formula, case, method, remark, "infrared intensity gained (per cell, as that of one line of the same height) [km/mol]"
Si(100)-(2×1):H with one H bonded to each Si of every dimer, "gain peak (mostly the symmetric C-H stretch of CH2 bonded to C and Si) in the infrared difference spectrum (after less before, reacting groups only, field normal to the surface, 20 cm-1 line width) of the step Si-H* + Si(nPr)Cl3 → Si-Si(nPr)Cl2* + HCl, 1.2 nm² cell", r2SCAN+rVV10, "not checked against measurements; this method's intensities are noisy on Si and Ge, and weak ones by twofold or more; the product may have lower forms", 9.5
alpha-cristobalite SiO2 (101) surface carrying 4.9 × 10¹⁴ single silanols/cm², "gain peak (mostly the O-H stretch of weakly hydrogen-bonded OH bonded to Si; the 2nd highest in wavenumber of 4 such) in the infrared difference spectrum (after less before, reacting groups only, field normal to the surface, 20 cm-1 line width) of the step O-H* + MoOCl4 → O-MoOCl3* + HCl, 1.6 nm² cell", r2SCAN+rVV10, not checked against measurements; the product may have lower forms, 13